Simulation summary

## amorphous HfO2 with 6.7 OH per nm², band of the antisymmetric deformation of CH3 bonded to Si (6 modes per cell) at the reacting site after the step O-H* + SiMe3(NMe2) → O-SiMe3* + HNMe2, 1.2 nm² cell
rev-vdW-DF2 results
remark: such values missed their lab check in r2SCAN+rVV10; one small patch, and a learned potential made the glass; the product may have lower forms
harmonic wavenumber (intensity-weighted mean): 1411 cm-1

## bare molybdenum (110) substrate, band of the symmetric N-H stretch of NH2 bonded to two Mo (one mode per cell) at the reacting site before the step NH2* → NH* + H* (earlier: NH2 is adsorbed alone), 1.1 nm² cell
PBEsol results
remark: such values missed their lab check in r2SCAN+rVV10
harmonic wavenumber: 3323 cm-1

## hydroxylated (101) face of α-cristobalite SiO2 with 4.9 OH nm⁻² present as single silanols, band of the bend of OH bonded to Si and Zr (one mode per cell) at the reacting site after the step O-SiMe3* + ZrCl4 → O-ZrCl3* + SiMe3Cl (earlier: SiMe3(NMe2) binds at O-H and loses NMe2 as HNMe2), 1.6 nm² cell
PBEsol results
remark: such values missed their lab check in r2SCAN+rVV10; the product may have lower forms
harmonic wavenumber: 1134 cm-1

## Si(110):H with one H on every atop site, band of the rock of CH3 bonded to Si (the 3rd highest in wavenumber of 3 such; one mode per cell) at the reacting site after the step Si-H* + SiMe3(NMe2) → Si-SiMe3* + HNMe2, 1.3 nm² cell
r2SCAN+rVV10 results
remark: the product may have lower forms
harmonic wavenumber: 679 cm-1
harmonic wavenumber with D in place of H: 509 cm-1

## β-Si3N4(0001) covered with NH2 (6.0 nm⁻²) and NH (6.0 nm⁻²), band of the N-H stretch of NH bonded to two Si (one mode per cell) at the reacting site before the step N-HfCl(NH2)2* + NH3 → N-Hf(NH2)3* + HCl (earlier: HfCl4 binds at N-H and loses Cl as HCl, then NH3 replaces the grafted group's Cl with NH2, releasing HCl (twice)), 1.5 nm² cell
r2SCAN+rVV10 results
remark: such values missed their lab check in r2SCAN+rVV10
harmonic wavenumber: 3438 cm-1
anharmonic wavenumber (Morse estimate): 3269 cm-1
harmonic wavenumber with D in place of H: 2512 cm-1

## hydroxyl-covered (0001) face of alpha-Al2O3 with 15.3 bridged OH groups/nm², gain peak (mostly the O-H stretch of weakly hydrogen-bonded OH bonded to two Al; the highest in wavenumber of 3 such) in the infrared difference spectrum (after less before, reacting groups only, field normal to the surface, 20 cm-1 line width) of the step Ru(dmbd)(CO)3 → Ru(dmbd)(CO)2* + CO (dmbd = 2,3-dimethylbutadiene), 1.4 nm² cell
r2SCAN+rVV10 results
remark: such values missed their lab check in r2SCAN+rVV10; the product may have lower forms
harmonic wavenumber: 3857 cm-1

## bare Ir(111), band of the bend of CH bonded to two C and Pt (mixed with the C-C stretch of CH bonded to two C and Pt; the highest in wavenumber of 4 such; one mode per cell) at the reacting site after the step Pt(MeCp)Me3 → C9H15Pt* + H* (Pt(MeCp)Me3 dissociates at a C-H bond of the ring's methyl), 1.0 nm² cell
PBEsol results
remark: such values missed their lab check in r2SCAN+rVV10; the product may have lower forms
harmonic wavenumber: 1306 cm-1

## amorphous InGaZnO4 with 6.9 OH/nm², band of the symmetric Si-C stretch of CH3 bonded to Si (one mode per cell) at the reacting site after the step O-H* + SiMe3(NMe2) → O-SiMe3* + HNMe2, 1.2 nm² cell
r2SCAN+rVV10 results
remark: such values missed their lab check in r2SCAN+rVV10; one small patch, and a learned potential made the glass; the product may have lower forms
harmonic wavenumber: 632 cm-1

## GaN (gallium mononitride), Li–Mg complex (Li_Ga–Mg_Ga), charge -1, C1 but nearly Cs symmetry, local vibrational mode: the 2nd highest of 5, in a phonon gap
PBEsol at r2SCAN's lattice results
remark: its lab check passed, but had no case like this
harmonic wavenumber: 453 cm-1

## 2H-tungsten(IV) selenide, N–Re complex (N_Se–Re_W), 2H polytype, at the measured lattice, charge 0, Cs symmetry, local vibrational mode: the highest of 4
HSE06 results
harmonic wavenumber: 581 cm-1

## (0001)-oriented SiC (4H polytype) with one hydrogen atom bonded to each uppermost silicon atom, band of the torsion of CH3 bonded to N (mixed with the skeletal bend at Hf bonded to three N and Si; rock of CH3 bonded to N; 4 modes per cell) at the reacting site after the step Si-H* + Hf(NMe2)4 → Si-Hf(NMe2)3* + HNMe2, 1.0 nm² cell
r2SCAN+rVV10 results
remark: the product may have lower forms
harmonic wavenumber (intensity-weighted mean): 354 cm-1
harmonic wavenumber with D in place of H: 300 cm-1

## TiN(111), with a full layer of O in the places of the next N, and H on one O in three, band of the rock of CH3 bonded to Si (mixed with the antisymmetric Si-C stretch of CH3 bonded to Si; the 2nd highest in wavenumber of 3 such; 2 modes per cell) at the reacting site after the step O-H* + SiMe3(NMe2) → O-SiMe3* + HNMe2, 0.9 nm² cell
rev-vdW-DF2 results
remark: such values missed their lab check in r2SCAN+rVV10; an idealized termination; the product may have lower forms
harmonic wavenumber (intensity-weighted mean): 760 cm-1